Simulation summary

Crystal & Symmetry & Method & Result \\
\hline
FePd6Au3 & P21/m & r²SCAN & N(E$_{F}$) with SOC 0.56 per eV per atom \\
Cr$_{6}$Rh$_{5}$Ir & Immm & r²SCAN & N(E$_{F}$) with SOC 1.07 per eV per atom; cohesive energy with SOC 4.63 eV/atom \\
Sr$_{3}$SbAs$_{2}$ & P-62m & r²SCAN+rVV10 & N(E$_{F}$) with SOC 0.019 per eV per atom \\
Ru2HfAl & P4/mmm & r²SCAN & N(E$_{F}$) with SOC 0.50 per eV per atom; cohesive energy with SOC 6.26 eV/atom \\
SrPtZnAl$_{2}$ & I4mm & r²SCAN & N(E$_{F}$) with SOC 0.54 per eV per atom \\
Zr4NiPt & I422 & r²SCAN & N(E$_{F}$) with SOC 1.00 per eV per atom; cohesive energy with SOC 5.92 eV/atom \\
Y$_{2}$IrAs & Amm2 & r²SCAN & N(E$_{F}$) with SOC 0.32 per eV per atom \\
SrPd$_{2}$Au$_{4}$ & I4/mmm & r²SCAN & N(E$_{F}$) with SOC 0.33 per eV per atom \\
Pt$_{2}$S$_{3}$ & R-3m & r²SCAN+rVV10 & N(E$_{F}$) with SOC 0.20 per eV per atom; cohesive energy with SOC 4.46 eV/atom \\
Ti$_{6}$Sn$_{2}$Sb & P-62m & r²SCAN & N(E$_{F}$) with SOC 0.47 per eV per atom \\
FeIr3 & C2/m & r²SCAN & N(E$_{F}$) with SOC 0.67 per eV per atom; cohesive energy with SOC 6.04 eV/atom \\
Y$_{5}$Ag$_{2}$Sb & I4/mcm & r²SCAN & N(E$_{F}$) with SOC 0.85 per eV per atom \\
ScNiIrAl & F-43m & r²SCAN & N(E$_{F}$) with SOC 0.60 per eV per atom; cohesive energy with SOC 5.47 eV/atom \\
W$_{2}$Ni$_{3}$Si & Amm2 & r²SCAN & N(E$_{F}$) with SOC 0.68 per eV per atom; cohesive energy with SOC 5.80 eV/atom \\
CoPd$_{6}$Pt & C2/m & r²SCAN & N(E$_{F}$) with SOC 1.12 per eV per atom \\
Y$_{5}$Ir$_{19}$Si$_{12}$ & P-62m & r²SCAN & N(E$_{F}$) with SOC 0.26 per eV per atom; cohesive energy with SOC 6.50 eV/atom \\
La$_{4}$IrAsSe$_{2}$ & P2/m & r²SCAN+rVV10 & N(E$_{F}$) with SOC 0.68 per eV per atom \\
Ti3Bi2 & R-3m & r²SCAN & N(E$_{F}$) with SOC 0.53 per eV per atom \\
ScZr$_{2}$Bi & Cmcm & r²SCAN & N(E$_{F}$) with SOC 0.92 per eV per atom \\
LiPu$_{4}$Tl$_{5}$ & P4/mmm & r²SCAN & N(E$_{F}$) with SOC 0.92 per eV per atom \\
LaScSn & P4/nmm & r²SCAN & N(E$_{F}$) with SOC 0.61 per eV per atom \\
RbPdPu$_{2}$S$_{4}$ & Cmcm & r²SCAN & N(E$_{F}$) with SOC 0.78 per eV per atom \\
BaPt$_{2}$Al$_{5}$ & Immm & r²SCAN & N(E$_{F}$) with SOC 0.29 per eV per atom \\
ordered ScSb$_{0.5}$P$_{0.5}$ & P6$_{3}$/mmc & r²SCAN & N(E$_{F}$) with SOC 0.23 per eV per atom \\